Computed values

We ran r²SCAN on Ti2PtCuAl2 in #187 and found that its energy of formation is -0.6 eV/atom.
We ran r²SCAN on AuAlS2 in #15 and found that its energy of formation is -0.8 eV/atom.